Calculated properties

At the CCSD(T)//PBE0-D3(BJ) level, the gas-phase reaction In(NHMe)3 → In(NHMe)2 + NHMe (remark: not checked against measurements) shows a BDE at 298 K of 263.5 kJ/mol.
At the ωB97M-V//PBE0-D3(BJ) level, the gas-phase reaction B(CF3)Cl2 → BCl2 + CF3 (remark: not checked against measurements) shows a BDE at 298 K of 428.8 kJ/mol, a reaction Gibbs free energy at 298 K and 1 bar of 378 kJ/mol, a reaction Gibbs free energy at 500 K and 1 bar of 343 kJ/mol and a reaction Gibbs free energy at 700 K and 1 bar of 309 kJ/mol.
At the PBE0-D3(BJ) level, the gas-phase reaction AsMe2(OtBu) → AsMe2 + OtBu (remark: not checked against measurements) shows a BDE at 298 K of 288.9 kJ/mol and a reaction entropy ΔS_r (298 K, 1 bar) of 181 J/(mol K).
At the r2SCAN-D4//PBE0-D3(BJ) level, the gas-phase reaction Ge(NMe2)2 → Ge(NMe2) + NMe2 (remark: not checked against measurements) shows a BDE at 298 K of 263.9 kJ/mol.
According to ωB97M(2)//PBE0-D3(BJ), the gas-phase reaction Si(NHMe)(NMe2)3 → Si(NMe2)3 + NHMe (remark: not checked against measurements) has a BDE at 298 K of 442.8 kJ/mol.
According to PBE0-D3(BJ), the gas-phase reaction Ca(OAc)2 → Ca(OAc) + OAc (remark: not checked against measurements) has a BDE at 298 K of 527.9 kJ/mol and a reaction entropy ΔS_r (298 K, 1 bar) of 178 J/(mol K).
According to ωB97M(2)//PBE0-D3(BJ), the gas-phase reaction SiH2 → SiH + H has a BDE at 298 K of 321.6 kJ/mol.
According to CCSD(T)//PBE0-D3(BJ), the gas-phase reaction RhBr → Rh + Br (remark: not checked against measurements; spin-orbit coupling is treated only roughly; a ground state's spin is unsure; the program warned about an electronic state) has a BDE at 298 K of 342.4 kJ/mol.
At the ωB97M-V//PBE0-D3(BJ) level, the gas-phase reaction Rh(iPr-amd)(C2H4)2 → Rh(C2H4)2 + iPr-amd (iPr-amd: N,N'-diisopropylacetamidinato) (remark: not checked against measurements; unsure, as CCSD(T) disagrees) shows a BDE at 298 K of 303.9 kJ/mol, a reaction Gibbs free energy at 298 K and 1 bar of 238 kJ/mol, a reaction Gibbs free energy at 500 K and 1 bar of 193 kJ/mol and a reaction Gibbs free energy at 700 K and 1 bar of 149 kJ/mol.
At the PBE0-D3(BJ) level, the gas-phase reaction Ti(CH2Ph)(NMe2)3 → Ti(NMe2)3 + CH2Ph shows a BDE at 298 K of 230.2 kJ/mol and a reaction entropy ΔS_r (298 K, 1 bar) of 195 J/(mol K).
According to r2SCAN-D4//PBE0-D3(BJ), the gas-phase reaction GaHEt2 → GaHEt + Et (remark: not checked against measurements) has a BDE at 298 K of 267.2 kJ/mol.
According to PBE0-D3(BJ), the gas-phase reaction WCl5(NEtMe) → WCl5 + NEtMe (remark: not checked against measurements; spin-orbit coupling is treated only roughly) has a BDE at 298 K of 198.4 kJ/mol and a reaction entropy ΔS_r (298 K, 1 bar) of 199 J/(mol K).